{"formula": "SiC2N4", "sg": "No. 224", "case": "+3.6% biaxial strain in the (111) plane", "xc": "r²SCAN", "remark": "doubtful: two programs disagree under PBEsol", "energy difference ΔE with respect to the unstrained lattice [meV per atom]": 1.736}